First-principles data

With DFT (PBEsol), we obtain for In1 Sn1 Zn1 in #216 a G$_H$ of 3.36 GPa, a VRH-averaged elastic modulus E of 9.88 GPa, a C$_{11}$ of 72.18 GPa, a C$_{12}$ of 44.13 GPa, a C$_{44}$ of 0.50 GPa and a ν (Hill average) of 0.469.
Calculations on Ru5 Sc6 Sn1 in #71 with DFT (r2SCAN) yield a D(E) averaged from about 0.4 eV below to about 0.4 eV above E$_F$ of 0.397 states/eV per atom.
Calculations on Pt substituting for Ni in half-Heusler NiMnSb in F-43m (1 in 8) with DFT (PBEsol) yield a substitutional energy of -0.25 eV.
Calculations on CuNi2In in Cmcm with AM05 (remark: doubtful: it includes the strain energy of another functional's geometry) yield a mixing enthalpy with respect to P63/mmc Cu$_3$In and P63/mmc Ni$_3$In of -27.72 meV per atom.
With BEEF-vdW, we obtain for a (11$\bar{2}$0)-oriented film of Ag1 Hf1 Zn1 (about 9 Å thick, with Au for the outermost Ag) a D(E) averaged from about 0.2 eV below to about 0.2 eV above E$_F$ of 0.963 states/eV per atom.
With DFT (PBEsol), we obtain for Li substituting for Pd in LaPd2Al3 in P6/mmm (1 in 12) a D(E) averaged from about 0.4 eV below to about 0.4 eV above E$_F$ of 0.466 states/eV per atom.
Calculations on FeCo4Pd3Pt3Cu in Pm with MACE-MPA-0 (machine-learned potential) yield a bulk modulus B of 195 GPa.
Calculations on Cu5 Hf1 Sc4 in #123 with DFT (PBEsol) yield a C$_{33}$ of 150.0 GPa, a C$_{44}$ of 51.98 GPa, a ν (Hill average) of 0.320, a longitudinal sound velocity v$_l$ (polycrystalline) of 4.853 km/s, an isotropic aggregate V$_S$ of 2.498 km/s and an elastic Debye temperature θ$_D$ of 327.1 K.